| formula | case | method | remark | result |
|---|---|---|---|---|
| TiN (100), bare | reaction [C4H11O3Si]* + Mo(CO)6 → [C4H11O3Si]Mo(CO)5* + CO at a full inhibitor layer of butyltrihydroxysilane (bound by Si(nBu)(OH)3 → SiC4H11O3* + ½ H2; 5.6 per nm²), less one molecule per cell,, 1.78 nm² cell | r²SCAN+rVV10 | not checked against measurements | reaction energy (from the separated reactants to the adsorbed products) 1.21 eV |
| Cu(111) (clean surface) | reaction AlHMe2 → AlMe2* + H* (AlHMe2 = hydridodimethylaluminium) at a full inhibitor layer of aniline (bound by aniline → C6H6N* + ½ H2; 5.4 per nm²), 1.48 nm² cell | r²SCAN+rVV10 | not checked against measurements; includes a rearrangement of the surface; other bonds change too; the inhibitors move aside, over an unknown barrier | reaction energy (from the separated reactants to the adsorbed products) -0.50 eV |
| amorphous HfO$_2$ surface with an OH density of 6.7 nm⁻² | reaction LaCp3 → La(C5H5)2* + C5H5* (LaCp3 = tris(cyclopentadienyl)lanthanum), 1.19 nm² cell | rev-vdW-DF2//r²SCAN+rVV10 | not checked against measurements; one patch of a glass that a learned potential made | reaction energy (from the separated reactants to the adsorbed products, with the surface annealed) -1.04 eV |
| (101) surface of α-cristobalite SiO$_2$ with 4.9 single Si-OH groups per nm² | reaction O-H* + HfCp(NMe2)3 → O-Hf(C5H5)(NMe2)2* + HNMe2 (HfCp(NMe2)3 = (cyclopentadienyl)tris(dimethylamido)hafnium), 1.63 nm² cell | optB88-vdW//r²SCAN+rVV10 | r2SCAN+rVV10 missed its lab check on barriers; a lower path may exist | activation barrier (from the adsorbed state) 0.10 eV; transition-state energy (relative to the separated reactants) -1.19 eV |
| amorphous MoO$_3$ with an OH density of 4.1 nm⁻², as a model of native Mo oxide | reaction [C4H12NSi]* + Ru(tmm)(CO)3 → [C4H12NSi]Ru(tmm)(CO)2* + CO (Ru(tmm)(CO)3 = tricarbonyl(trimethylenemethane)ruthenium) at a full inhibitor layer of bis(dimethylamino)dimethylsilane (bound by SiMe2(NMe2)2 + H* → SiC4H12N* + C2H7N; 2.0 per nm²), less one molecule per cell,, 1.46 nm² cell, gas at 10 Pa | transition-state theory on rev-vdW-DF2//r²SCAN+rVV10 | not checked against measurements; from a constrained structure, not a true saddle; its electronic state is in doubt; one patch of a glass that a learned potential made; with estimated vibrations | log10 of the rate constant of the reaction from the adsorbed state in s⁻¹ (250 °C) -5.5 |
| Si(100)(2×1) saturated with one NH$_2$/H pair per dimer (all NH$_2$ on one side of the row) | reaction Ru(tmm)(CO)3 → Ru(tmm)(CO)2* + CO (Ru(tmm)(CO)3 = tricarbonyl(trimethylenemethane)ruthenium) at a full inhibitor layer of butanethiol (bound by BuSH + NH2* → C4H9S* + NH3; 3.4 per nm²), less one molecule per cell,, 1.18 nm² cell | optB88-vdW//r²SCAN+rVV10 | not checked against measurements; an unconfirmed saddle | transition-state energy (relative to the separated reactants) 0.96 eV; activation barrier (from the adsorbed state) 1.78 eV; shift of the transition-state energy by the inhibitor (inhibited less uninhibited surface, each at its best site) -0.03 eV |
| Pt(111) (clean surface) | reaction Ru(EtCp)(dmpd) → C14H19Ru* + H* (by C-H scission; Ru(EtCp)(dmpd) = (2,4-dimethylpentadienyl)(ethylcyclopentadienyl)ruthenium), 1.07 nm² cell | r²SCAN+rVV10 | crowded by its periodic images; its electronic state is in doubt | C-H distance at the transition state (a bond that the reaction breaks) 1.54 Å; lower bound on the transition state's imaginary frequency 788 cm-1; zero-point correction to the transition-state energy (relative to the separated reactants) -0.18 eV |
| amorphous WO$_3$, OH coverage 4.1 nm⁻² (native WOx model) | reaction C5H13O2Si* + H* → C3H8 + C2H6O2Si* at a full inhibitor layer of trimethoxy(propyl)silane (bound by Si(nPr)(OMe)3 + H* → SiC5H13O2* + CH4O; 2.0 per nm²), 1.46 nm² cell | r²SCAN+rVV10 | one patch of a glass that a learned potential made | Bader charge of the reacting O atom at the transition state -1.18 e; Bader charge of the reacting H atom at the transition state 0.38 e; Bader charge of the reacting Si atom at the transition state 3.24 e; Bader charge of the reacting C atom at the transition state -0.77 e |
| wurtzite CoO(0001) with 5.7 bridging OH per nm² (a model of cobalt's native oxide) | reaction O-H* + HfCp(NMe2)3 → O-Hf(NMe2)3* + CpH (HfCp(NMe2)3 = (cyclopentadienyl)tris(dimethylamido)hafnium), 1.40 nm² cell | rev-vdW-DF2//r²SCAN+rVV10 | r2SCAN+rVV10 missed its lab check on barriers; a higher saddle may lie on the way; a lower path may exist; this method nearly closes the oxide's gap | transition-state energy (relative to the separated reactants) -0.46 eV |
| Ir(111) (clean surface) | reaction [C4H9S]* + HfCl4 → Cl* + [C4H9S]HfCl3 at a full inhibitor layer of butanethiol (bound by BuSH → C4H9S* + ½ H2; 5.7 per nm²), less one molecule per cell,, 1.59 nm² cell | optB88-vdW//r²SCAN+rVV10 | not checked against measurements; from a constrained structure, not a true saddle; the top may be a constrained point on the way into the layer | transition-state energy (relative to the separated reactants) 0.78 eV |
| bare Ru(0001) | reaction Ru(EtCp)2 → C14H17Ru* + H* (by C-H scission; Ru(EtCp)2 = bis(ethylcyclopentadienyl)ruthenium) at a full inhibitor layer of phenol (bound by phenol → C6H5O* + ½ H2; 2.5 per nm²), 1.57 nm² cell | r²SCAN+rVV10 | the inhibitors move aside, over an unknown barrier | Bader charge of the reacting C atom at the transition state -0.20 e; Bader charge of the reacting H atom at the transition state -0.05 e |
| bare W$_2$N(001) with the tetragonal β-Mo$_2$N structure | reaction Ru(EtCp)2 → C14H17Ru* + H* (by C-H scission, on the surface's metal atoms; Ru(EtCp)2 = bis(ethylcyclopentadienyl)ruthenium), 1.46 nm² cell | rev-vdW-DF2//r²SCAN+rVV10 | not checked against measurements; its electronic state is in doubt; the slab has a lower form | reaction energy (from the separated reactants to the adsorbed products, with the surface annealed) -4.03 eV |